PbGa2I6 (No. 146) / r²SCAN+rVV10 / density 5.06 g/cm^3 / energy relative to competing phases -28 meV atom⁻¹ / cohesive energy (E_coh) 2.59 eV atom⁻¹